First-principles data

compound; method; work of separation (WoS) [J/m²]; shortest nearest-neighbour distance across the interface [Å]; interface dipole (ID) [eV]
ScN(100) on top of Tm₂O₂S(0001); r2SCAN+rVV10; 1.33; 2.19; -0.294